First-principles data

Formula & Space group & System & Theory & Remark & Result \\
\hline
cubic perovskite RbHgF$_{3}$ & - & $\mathrm{F_{i}}$ diffusion, ion charge: -1, path: the easiest & r²SCAN on a learned potential's paths & - & migration barrier 0.08 eV \\
Ca2Mg2GeSi & P4mm & Al on Mg's site, in the growth that favours it most & r²SCAN with HSE06 band edges & - & formation energy with Fermi level in mid gap 0.14 eV \\
AgAl3As2Te2 & P-4m2 & Te on As's site & r²SCAN+rVV10 with HSE06 band edges & - & transition level above valence band (+1/-1) 1.36 eV; transition level below conduction band (+1/-1) 0.17 eV \\
Tm(NO$_{3}$)$_{3}$ & #14 & (100) slab, top layer O, then O and N & r²SCAN+rVV10 & - & surface energy 0.13 J/m² \\
Ba$_{4}$ZrN$_{4}$ & #2 & (011) slab, top layer Ba, then Ba and N, from the bulk band edges & hybrid DFT (HSE06) & The ionisation energy lies outside the usual range, so it may be wrong & electron affinity 0.07 eV \\
BiZn$_{2}$VO$_{6}$ & #2 & point defect $\mathrm{Vac_{V}}$ & DD-RSH-CAM & - & transition level above valence band (+2/+1) 0.93 eV; transition level below conduction band (+2/+1) 4.25 eV; transition level above valence band (+1/-2) 2.71 eV; transition level below conduction band (+1/-2) 2.47 eV; transition level above valence band (-4/-5) 3.80 eV; transition level below conduction band (-4/-5) 1.37 eV \\
cubic Ni$_{4}$N & - & (111) slab, top layer 4 Ni, then N and, on the other side, top layer N, then 4 Ni & DFT (r2SCAN) & - & mean surface energy 1.91 J/m²; mean tensile surface stress averaged over directions 1.6 N/m \\
BiMg$_{2}$O$_{2}$(PO$_{4}$) & #62 & point defect $\mathrm{V_{O}}$, 8d site (0.0, 0.5, 0.83) & r²SCAN with HSE06 band edges & further charges may be stable & transition level above valence band (+2/0) 2.76 eV; transition level below conduction band (+2/0) 2.32 eV \\